With GGA-PBE, we obtain for Y₂MgGeO₆ (P2₁/c) a net magnetic moment μ of 0.00 μB/atom.
Calculations on Ba₂CdP₂ (Cmc2₁) with HSE yield a net magnetic moment μ of 0.00 μB/atom.
With r2SCAN+rVV10, we obtain for plumboselite (Pb3O2(SeO3)) (Cmc21) a heat of formation of -1.23 eV atom⁻¹.
Calculations on Ti3Sn (Fm-3m) with r²SCAN yield a net magnetic moment μ of 0.48 μB/atom.
With r²SCAN, we obtain for FeCoP₃Se (P1̄) a net magnetic moment μ of 0.00 μB/atom.
Calculations on LiMgGaF₆ (P4₂nm) with r²SCAN yield a V/N of 10.5 A^3/atom.
With r2SCAN+rVV10, we obtain for MgSiAsP (I212121) a V/N of 21.9 A^3/atom.
Calculations on MgFeBeH₆ (R3) with r²SCAN yield a calculated band gap E_g of 2.05 eV.